Computed values

According to PBEsol ΔSCF on r2SCAN+rVV10 geometries, a surface Mo atom (bonded to 10 Mo, and to W of the adsorbate; level with the adsorbate-free surface's top heavy atom) beside the adsorbed product of the step WF5* → WF4* + F* (earlier: WF6 dissociates at its bond to F) on clean Mo(110) surface (surface coverage 0.89 nm⁻²) (remark: its lab check passed, but had no case like this; the product may have lower forms) has a core-level Mo 3d5/2 binding energy (from the Fermi level, calibrated to one measured line) of 227.57 eV and a core-level Mo 3d5/2 binding-energy shift (relative to the substrate's own line) of -0.32 eV.